DFT results

Q: What does DFT-r2SCAN give for neutral Nb on the Mo site (site 2 of 5) in Nb₃Mo₅CN₇ in Pm, no. 6 (32-atom cell)?
A: The mean outward shift of the defect site's first shell of neighbours is 0.020 Å and the largest shift of a host atom is 0.027 Å.